Within PET-OMat-S (machine-learned potential), NaKH2S2 (Pccm, #49) (remark: doubtful: it relaxed to a cell whose proportions differ from the given one's by over 8%) is found to have a volume of 26 Å³/atom.
Within PET-OMat-S (machine-learned potential), Si2CGe (R3m, #160) is found to have a volume of 15 Å³/atom.